DFT results

With HSE06 hybrid DFT, we obtain for a (1 0 0)-oriented surface of AgLiO4S [I-4] (10.1 Å thick layer) a CBM depth below vacuum of 3.22 eV. Calculations on Nb_W in N2W [Fd-3m] (1 out of 8) with r2SCAN meta-GGA (remark: doubtful) yield a substitution energy of 0.36 eV. With r2SCAN meta-GGA, we obtain for Hf3N5NbTi [R3m] (remark: doubtful) an electronic density of states near the Fermi level (within about 0.4 eV) of 0.367 states/eV per atom. Calculations on Cu2O2Se2Sr2Zn [I4/mmm] with r2SCAN meta-GGA yield a mean atomic volume of 16.8 Å3/atom.